First-principles data

| Compound | Symmetry | Functional | Remark | Result | expt. |
|---|---|---|---|---|---|
| rhombohedral SbTaC2 | No. 160 | PBE+D3(BJ) | doubtful: the cell is unstable against strain in DFT | C11 215.3 GPa; C12 79.45 GPa; C13 6.05 GPa; C33 45.04 GPa; C44 -12.11 GPa | - |
| Nb3Si | Pm-3m | DFT (PBE) | doubtful: the cell is unstable against strain in DFT | C11 114.0 GPa; C12 210.2 GPa; C44 71.39 GPa | - |
| Pd4SiGe | P-6m2 | MACE-MPA-0 (machine-learned potential) | - | C11 176.8 GPa; C12 239.3 GPa; C13 120.6 GPa; C33 183.1 GPa; C44 30.60 GPa | - |
| tetragonal TaRhCu2 | No. 123 | SevenNet-0 (machine-learned potential) | - | C11 198.7 GPa; C12 154.8 GPa; C13 122.6 GPa; C33 203.1 GPa; C44 45.27 GPa | - |
| hexagonal HgBi2 | No. 191 | PET-OMAD-S (machine-learned potential) | - | C11 55.24 GPa; C12 57.58 GPa; C13 22.49 GPa; C33 95.61 GPa; C44 4.05 GPa | - |
| tetragonal aluminum antimonide | No. 119 | DFT (LDA) | doubtful: the cell is unstable against strain in DFT | C11 65.93 GPa; C12 95.60 GPa; C13 49.52 GPa; C33 85.36 GPa; C44 25.13 GPa | - |
| trigonal LaScSe3 | No. 156 | SevenNet-l3i5 (machine-learned potential) | doubtful: it relaxed to a cell whose proportions differ from the given one's by over 8% | C11 46.63 GPa; C12 57.84 GPa; C13 33.09 GPa; C33 36.35 GPa; C44 12.61 GPa | - |
| trigonal TiSnTe | No. 156 | MACE-MPA-0 (machine-learned potential) | - | C11 56.18 GPa; C12 24.00 GPa; C13 29.00 GPa; C33 78.31 GPa; C44 -10.14 GPa | - |
| tetragonal IrNiGeSi | No. 99 | SevenNet-0 (machine-learned potential) | - | C11 167.7 GPa; C12 190.4 GPa; C13 105.3 GPa; C33 275.9 GPa; C44 24.28 GPa | - |
| tetragonal hafnium germanate | No. 115 | DFT (PBE) | doubtful: the cell is unstable against strain in DFT | C11 238.9 GPa; C12 259.6 GPa; C13 72.86 GPa; C33 179.1 GPa; C44 -662.5 GPa | - |
| cubic Ru2TaSn | No. 225 | DFT (r2SCAN) | doubtful: the cell is unstable against strain in DFT | C11 162.4 GPa; C12 280.7 GPa; C44 71.97 GPa | - |
| Cd2WGeO6 | R3 | PET-MAD-S 1.6 (machine-learned potential) | - | C11 149.4 GPa; C12 183.1 GPa; C13 80.79 GPa; C33 153.5 GPa; C44 31.58 GPa | - |
| cubic WRh | No. 221 | DFT (PBE) | doubtful: the cell is unstable against strain in DFT | C11 24.71 GPa; C12 394.5 GPa; C44 73.13 GPa | - |
| cubic Ni2HgGe | No. 225 | DFT (r2SCAN) | doubtful: the cell is unstable against strain in DFT | C11 162.6 GPa; C12 135.7 GPa; C44 -43.66 GPa | - |
| trigonal MoWNi | No. 156 | PET-OMat-S (machine-learned potential) | - | C11 217.5 GPa; C12 350.2 GPa; C13 117.3 GPa; C33 417.2 GPa; C44 -71.23 GPa | - |
| rhombohedral InBi3Te3 | No. 160 | GFN1-xTB (tight binding) | - | C11 72.21 GPa; C12 42.90 GPa; C13 54.90 GPa; C33 84.18 GPa; C44 -4.95 GPa | - |
| cubic disodium oxide | No. 224 | DFT (LDA) | - | C11 30.58 GPa; C12 37.05 GPa; C44 14.20 GPa | - |
| trigonal Cs4WSO6 | No. 143 | PET-MAD-S 1.6 (machine-learned potential) | - | C11 24.69 GPa; C12 31.67 GPa; C13 15.55 GPa; C33 25.79 GPa; C44 -6.92 GPa | - |
| tetragonal K2CaH2I2 | No. 123 | SevenNet-0+D3(BJ) (machine-learned potential) | - | C11 33.23 GPa; C12 14.93 GPa; C13 1.58 GPa; C33 25.92 GPa; C44 -2.49 GPa | - |
| cubic Li2CuAs | No. 225 | PET-MAD-S 1.6 (machine-learned potential) | doubtful: the cell is unstable against strain in DFT | C11 32.77 GPa; C12 62.41 GPa; C44 65.12 GPa | - |
| tetragonal CoAl3 | No. 123 | PET-OMat-S (machine-learned potential) | - | C11 221.1 GPa; C12 83.40 GPa; C13 27.56 GPa; C33 155.8 GPa; C44 -19.91 GPa | - |
| Fe2CoNi | P4/mmm | PET-OMat-S (machine-learned potential) | doubtful: the cell is unstable against strain in DFT | C11 165.2 GPa; C12 188.8 GPa; C13 135.1 GPa; C33 230.0 GPa; C44 98.41 GPa | - |
| cubic Ag2CuSn | No. 225 | PET-OMat-S (machine-learned potential) | - | C11 70.75 GPa; C12 87.21 GPa; C44 30.97 GPa | - |
| Ti2MoN3 | I4/mmm | PET-MAD-S 1.6 (machine-learned potential) | - | C11 427.0 GPa; C12 269.6 GPa; C13 119.0 GPa; C33 569.0 GPa; C44 -4.07 GPa | - |
| rhombohedral BaSnO2 | No. 160 | SevenNet-0 (machine-learned potential) | - | C11 64.12 GPa; C12 63.09 GPa; C13 31.80 GPa; C33 59.20 GPa; C44 19.90 GPa | - |
| LiBiO2 | P4mm | PBE+D3(BJ) | doubtful: the cell is unstable against strain in DFT | C11 114.9 GPa; C12 124.0 GPa; C13 13.44 GPa; C33 50.73 GPa; C44 7.62 GPa | - |
| rhombohedral magnesium metatitanate | No. 160 | DFT (PBE) | doubtful: the cell is unstable against strain in DFT | C11 183.5 GPa; C12 115.0 GPa; C13 38.08 GPa; C33 173.7 GPa; C44 -262.3 GPa | - |
| cubic TaRuZn2 | No. 225 | DFT (PBEsol) | doubtful: the cell is unstable against strain in DFT | C11 174.2 GPa; C12 220.4 GPa; C44 150.4 GPa | - |
| rock-salt MgSe | Fm-3m | PBE+D3 | - | C11 123.3 GPa | - |
| cubic Li3SbTe4 | No. 221 | DFT (PBEsol) | - | C11 109.3 GPa; C12 6.56 GPa; C44 -3.34 GPa | - |
| bcc iron | No. 229 | DFT (LDA) | - | C11 367.5 GPa; C12 204.2 GPa; C44 150.5 GPa; isotropic Poisson ratio (VRH) 0.302; speed of sound (longitudinal, polycrystalline) 6.849 km/s; polycrystalline shear wave velocity 3.646 km/s | C11 = 237 GPa (α, single crystal), C12 = 141 GPa (α, bcc, single crystal, 298 K), C44 = 114 GPa (single crystal, 300 K), Poisson's ratio = 0.293 (bcc), longitudinal speed of sound = 6 km/s (298 K, isotropic average from elastic moduli), transverse speed of sound = 3240 m/s (293 K) |
| cubic Sr2RuBiO6 | No. 225 | PET-OMat-S (machine-learned potential) | not the ground state | C11 272.0 GPa; C12 57.68 GPa; C44 -72.39 GPa | - |